Calculated properties

Compound, Space group, System, Method, Remark, Highest-frequency Γ mode without LO–TO splitting [cm⁻¹]
cubic double perovskite strontium aluminum tantalate, -, -1.2% [001] uniaxial strain, BEEF-vdW, without LO-TO splitting, 836
CaZnGa2Al, I-4m2, -1.5% biaxial strain in the (001) plane, HSE06 hybrid DFT, without LO-TO splitting, 280
ordered AlP₀.₅As₀.₅, P4̄m2, at p = 2 GPa, DFT (PBEsol), without LO-TO splitting, 428
CdPtW, P4/nmm, -3% isotropic strain within the (001) plane, MACE-MPA-0 (machine-learned potential), without LO-TO splitting, 181
ordered GaAs₀.₅Sb₀.₅, P3m1, at p = 6 GPa, GAM, without LO-TO splitting, 259
PtNa₂S₂, Immm, -, DFT (PBEsol), without LO-TO splitting, 354
ordered HgS₀.₇₅Te₀.₂₅, R3m, constrained to the Cd₄S₃Te lattice, PET-OMAD-S (machine-learned potential), without LO-TO splitting, 287
RhScLaSi₂, I4̄m2, -, DFT (PBEsol), without LO-TO splitting, 386